{"compound": "α-cristobalite SiO₂ (101) with silanol number αOH = 4.9 nm⁻² (single silanols)", "system": "C atom (in C12H29O4Zr; bonded to H, O and 2 C; C-O 1.40 Å, C-C 1.52 Å; one of 3 alike) of reacted Zr(OiPr)4 (turned into C12H29O4Zr (with H from the slab, on O)), areal coverage of 0.61 per square nanometer", "method": "r2SCAN ΔSCF on r2SCAN+rVV10 geometries", "remark": "its lab check passed, but had no case like this; other products may be lower", "C 1s binding energy (referenced to the vacuum level of the adsorbate-free surface, calibrated to one measured line) [eV]": 291.37}
{"compound": "self-supporting (011)-cut sheet of orthorhombic HfO₂ (polar space group Pmn2_1, No. 31) made up of 5 layers of cations", "system": "2 O replaced with 2 NH per face per 43 Å² surface unit cell, indices based on a 3.4 × 5.1 × 3.8 Å unit cell", "method": "r2SCAN+rVV10", "remark": "not checked against measurements; it may have no barrier to the lower form; sensitive to the arrangement of H; only metastable; the k-mesh can miss a band edge", "bulk-referenced electron affinity (positive polarization face) [eV]": 1.33, "electron affinity χ of the negatively poled surface, referenced to the bulk conduction band minimum [eV]": 3.50}